DFT results

2,4-dimethyl-1,3-pentadiene adsorbed on α-cristobalite SiO2(101) with 4.9 single silanols per nm², undissociated, 0.61 molecules/nm² by RPBE-D3//r²SCAN+rVV10 (remark: the same calculation in r2SCAN+rVV10 missed its lab check) -> electronic adsorption energy ΔE_ads, exothermic negative -0.69 eV
surface-bound Mo[(CH3)3CN]2 on Mo3Si(110) with silicon termination by rev-vdW-DF2 (remark: this method missed its lab check) -> formation energy relative to Mo(s), CH4(g), NH3(g) and H2(g) 4.13 eV
Al2O3(0001) (α phase, clean surface), intact adsorbed SiH2(NHtBu)2, adsorbed at a surface density of 0.73 × 10¹⁴ per cm² by r²SCAN on r²SCAN+rVV10 geometries (remark: partly dissociated, with a bond stretched by over 18%; a bond of the surface opens) -> ΔE_vac relative to the adsorbate-free surface -0.49 eV
wurtzite GaN, interstitial F atom (F(i)), [defect] = 1×10²⁰ cm⁻³, q = -1, ignoring scattering from mobile carriers by HSE06 (partly with r²SCAN force constants) + T-matrix and Boltzmann transport (remark: the same calculation in r2SCAN missed its lab check on dopants that give free carriers; the defect's scattering is probably a little low) -> average phonon-defect scattering rate at 1 THz 0.055 ns⁻¹, average phonon-defect scattering rate at 1.5 THz 0.27 ns⁻¹, average phonon-defect scattering rate at 2 THz 0.84 ns⁻¹, average phonon-defect scattering rate at 3 THz 4.1 ns⁻¹, average phonon-defect scattering rate at 4 THz 14 ns⁻¹, average phonon-defect scattering rate at 6 THz 29 ns⁻¹
extra O atom at an interstitial site near the amorphous Al2O3/amorphous InGaZn4O7 interface, 5.4 Å from interface 2 in a-Al2O3, bonded to 1 O for q = +2 and to 4 Al for q = -2, E_F at the VBM of a-InGaZn4O7, relative to O2 molecules by HSE06 hybrid DFT (remark: one site in one model; the defect moves or rebonds away from this site; not checked against measurements) -> E_form(q = 0) 0.86 eV
F-43m InAs with [Te_As] = 1.1×10²¹ cm⁻³ (6.25% of As sites), regular array of uncharged dopant atoms, r2SCAN+rVV10-optimized cell of the undoped host, spin-orbit effects omitted by LAK on r²SCAN geometries (remark: the same calculation in HSE06 missed its lab check; the sampled k-points may miss some valleys) -> E_F − E_V 1.933 eV, absorption-edge blueshift 1.451 eV, optical m* for n-type carriers 0.270 m_0, unscreened plasma frequency 2.38 eV
SiH2N(CH3)2(a) → SiHN(CH3)2(a) + H(a) on the (110) face of CsCl-prototype RuSi terminated by both Ru and Si by harmonic transition-state theory on RPBE//rev-vdW-DF2 -> log₁₀ of the forward rate constant k_f (s⁻¹) at 200 °C 8.8, log₁₀ of the forward rate constant k_f (s⁻¹) at 300 °C 9.7, log₁₀ of the forward rate constant k_f (s⁻¹) at 400 °C 10.3, log10 k_b (s⁻¹ per site, unit coverages) at 300 °C 10.4
aqueous Si(OH)3-CH2CH2SiH3 + HF reaction (Si-C cleavage, SiC or SiCO cluster model), 1 M etchant, 3 more waters treated explicitly, associative channel, distinct from the lowest-lying path found by ωB97M-V/SMD//B3LYP-D4 (remark: this method missed its lab check) -> activation free energy at 25 °C (largest rise from the reactants or any earlier minimum) 169.1 kJ/mol
Ag segregated at the Σ5 (210)[001] symmetric tilt grain boundary in fcc Ir, replacing iridium 2.8 Å from the grain-boundary plane, one solute atom for every 0.83 nm² by r2SCAN meta-GGA (remark: this method missed its lab check) -> energy change on moving the solute from a substitutional site in bulk Ir to the segregation site -0.11 eV
reaction of adsorbed cyclo[C(CHC)CHCHCHCHCH] with adsorbed O to adsorbed cyclo[C(CC)CHCHCHCHCH] and OH on Ru(10-15) by optB88-vdW//rev-vdW-DF2 (remark: the same calculation in rev-vdW-DF2 missed its lab check) -> reaction barrier referenced to the separately adsorbed reactants 1.76 eV
an isolated pair of neutral Pd and Pb atoms, lowest electronic state found, spin-unrestricted by scalar-relativistic r²SCAN -> total spin squared ⟨S²⟩ at an interatomic distance of 0.9 Å 2.01, total spin squared ⟨S²⟩ at an interatomic distance of 1 Å 2.01, total spin squared ⟨S²⟩ at an interatomic distance of 1.1 Å 2.01, total spin squared ⟨S²⟩ at an interatomic distance of 1.2 Å 2.01, total spin squared ⟨S²⟩ at an interatomic distance of 1.3 Å 2.07, total spin squared ⟨S²⟩ at an interatomic distance of 1.4 Å 2.07
Al atom adsorbed on the surface of a freestanding 1T-HfS2 monolayer by HSE06 hybrid DFT (remark: depends on the cell's size; not checked against measurements) -> binding energy of the free neutral atom to the sheet (positive if bound) 2.05 eV
amorphous oxide with a metal composition of In:Ga:Zn = 5:1:3, In atom (neighbours O at 2.04, 2.20, 2.21, 2.35 and 2.43 Å; H at 1.89 Å; nearest metal Zn at 3.18 Å; 1.89 Å from the defect) at an O vacancy holding one H (charge +1; as H on metal; the missing O was bonded to 3 In and 1 Zn; nearest metals Zn at 1.6 Å, In at 2.1 Å, In at 2.6 Å, Zn at 3.0 Å and In at 3.0 Å) by r2SCAN meta-GGA (remark: not checked against measurements; a learned potential made the glass; without the cell's charged background, about 0.2 eV higher per unit of positive charge; with the core hole its sign may differ) -> initial-state In 1s core-level binding energy shift relative to the In average in the defect-free film 0.36 eV, initial-state ΔBE(In 1s) vs. the same atom without the defect 0.43 eV
cubic diamond (C), In at a substitutional site (InC), lowest-energy configuration for each charge state by HSE06 hybrid DFT -> E_f(strained) − E_f(unstrained) for q = +1 at E_F = E_VBM, hydrostatic ΔV/V_0 = -1.5% 699 meV, E_f(strained) − E_f(unstrained) for q = +1 at E_F = E_VBM, hydrostatic ΔV/V_0 = +1.5% -683 meV, ΔE_f at -2% biaxial strain in the (001) plane, lowest-energy defect orientation, q = +1, E_F = E_VBM 1639 meV, ΔE_f at +2% biaxial strain in the (001) plane, lowest-energy defect orientation, q = +1, E_F = E_VBM -1444 meV, strain-induced shift in formation energy for the lowest-energy defect orientation, uniaxial stress along [110], -1% strain, q = +1, E_F = E_VBM 409 meV
interstitial O in amorphous In-Ga-Zn oxide (In:Ga:Zn = 3:1:1), at a site where it rests at charge 0 as a peroxide ion, with O bonded to Ga at 1.97 Å, In at 2.19 Å, and O bonded to Zn at 2.01 Å, In at 2.20 Å by HSE06 hybrid DFT (remark: a learned potential made the glass; not checked against measurements, and a related check on crystals missed; the RPA puts such levels lower in energy; one site in one model) -> E_CBM - E(2-/0) 0.38 eV
free-standing (0001) film of 4 cation layers cut from hexagonal (P-3m1) La2O3, indices referred to a 3.9 × 3.9 × 6.1 Å cell, in-plane lattice parameters optimized, as-cut areas used, clean surfaces by r²SCAN+rVV10 (remark: not checked against measurements) -> lower principal in-plane strain from the bulk's lattice (positive if tensile) -1.90 %, higher principal in-plane strain from the bulk's lattice (positive if tensile) -1.83 %, energy gained by relaxing the in-plane lattice 24.4 meV per cation
amorphous oxide with a metal composition of In:Ga:Zn = 4:2:3, O atom (bonded to 3 In and 1 Zn; 3.07 Å from the defect) at an O vacancy (charge 0; the missing O was bonded to 4 In; nearest metals In at 2.2 Å, In at 2.2 Å, In at 2.4 Å, In at 2.4 Å and In at 3.1 Å) by HSE06 on r²SCAN geometries (remark: such values missed their lab check; a learned potential made the glass) -> ¹⁷O QCC (C_Q) 2.43 MHz
the aqueous cleavage of the Si-Si bond of SiF2-Si on an edge of a ten-atom cage cut from silicon and capped with H, as on a (100) face (a cluster model of silicon) by OH⁻, 3 further explicit waters, etchant at 1 mol/L, associative path by ωB97M-V/SMD//B3LYP-D4 (remark: this method missed its lab check) -> relative electronic energy of the pre-reactive complex (separated reactants set to zero) -25.8 kJ/mol, E_el(INT1, adduct) − E_el(separated reactants) -134.1 kJ/mol, electronic energy of IM2 (bond cleaved, new group attached to the centre) with respect to the isolated reactants -121.3 kJ/mol, electronic energy of the hydrogen-transfer transition state (TS3) referenced to the infinitely separated reactants -92.4 kJ/mol, relative electronic energy of the product complex (separated reactants set to zero) -233.5 kJ/mol
low-density a-InGaZnO4 (ρ = 5.24 g/cm³), Ga atom (bonded to 4 O at 1.81 to 1.89 Å), pristine, quenched model 5 by HSE06 on r²SCAN geometries (remark: such values missed their lab check; a learned potential made the glass) -> ⁷¹Ga quadrupolar coupling constant C_Q 12.3 MHz
Fe2P-type Pd2Ge, r2SCAN-optimized geometry by PBEsol + Boltzmann transport with a constant mean free path (remark: not checked against measurements) -> transverse orbital magnetoresistance Δρ/ρ at Bλ = 100 T nm (averaged over three axes) 2.4 %, transverse orbital magnetoresistance Δρ/ρ at Bλ = 1000 T nm (averaged over three axes) 54 %, longitudinal orbital MR (three-axis average, field × mean free path = 100 T nm) 0.74 %, longitudinal orbital MR (three-axis average, field × mean free path = 1000 T nm) 13 %
O vacancy close to the interface between SiO2 and 4H-SiC(11-20), interface 2, depth 4.7 Å into a-SiO2, 2 silicon neighbors by r2SCAN meta-GGA (remark: one site in one model; shallow levels aren't counted) -> equilibrium defect charge at E_F − E_V = 0, referenced to the 4H-SiC valence band 2 e, q(E_F = E_C), 4H-SiC 0.00 e
clean p(2×2) Ge(100) with tilted (buckled) surface dimers and adsorbed NH, coverage 0.78 per nm², reacted: its N on 2 Ge, inserted into a surface bond, and in the surface 1 Ge-Ge bond opened by RPBE-D3//r²SCAN+rVV10 (remark: the same calculation in r2SCAN+rVV10 missed its lab check; other products may be lower) -> reactive chemisorption energy, gas-phase reference (negative = exothermic) -3.73 eV
gaseous MoCl3(NH2)2 by PBE0-D3(BJ) -> d_min(Mo-Cl), central atom to ligand 2.241 Å, longest center-to-ligand Mo-Cl distance 2.305 Å, coordination bond length Mo-N, central atom to ligand 1.911 Å, IAO net atomic charge on the central molybdenum atom 1.38 e, atoms-in-molecules (AIM) charge of the central Mo atom 2.22 e
cyclo[C(CHCH3)CHCHCHCH]/CoSi2(111) adsorption system (Si-terminated surface) by r²SCAN+rVV10//rev-vdW-DF2 (remark: the same calculation in rev-vdW-DF2 missed its lab check on binding energies) -> harmonic Gibbs free energy of adsorption at 10 Pa and 200 °C -0.61 eV, harmonic Gibbs free energy of adsorption at 10 Pa and 300 °C -0.31 eV, harmonic Gibbs free energy of adsorption at 10 Pa and 400 °C -0.02 eV